DFT results

formula & space group & system & method & energy of formation [eV/atom] & measured \\
\hline
Zr3As & P42/n, No. 86 & - & r2SCAN meta-GGA & -0.83 & - \\
Mn2Fe & I4/mmm & - & r2SCAN meta-GGA & 0.08 & - \\
La3CuGeSe7 & P63 & - & r2SCAN meta-GGA & -1.64 & - \\
CdAu2GeTe2S2 & C2, No. 5 & - & r2SCAN+rVV10 & -0.19 & - \\
MgTi2O4 & R3m, No. 160 & - & r2SCAN meta-GGA & -3.10 & - \\
CaBe7Cd8Ge16P32 & I-4, No. 82 & nonmagnetic calculation & r2SCANh & -0.22 & - \\
cadmium silicon phosphide (CdSiP2) & I-42d, No. 122 & - & HSE06+D3 & -0.25 & formation enthalpy -108.8 kJ/mol \\
RbZr5S8 & C2/m, No. 12 & - & r2SCAN meta-GGA & -1.84 & - \\
LaRh2Ga2 & P4/nmm, No. 129 & - & DFT (PBEsol) & -0.80 & - \\
CsCd2Cl5 & Cmcm, No. 63 & - & r2SCAN+rVV10 & -1.66 & - \\
Ba4Au7(BF4)F28 & P1 & - & r2SCAN meta-GGA & -2.27 & - \\
CaNi7C32O32 & R3, No. 146 & - & r2SCAN+rVV10 & -0.62 & - \\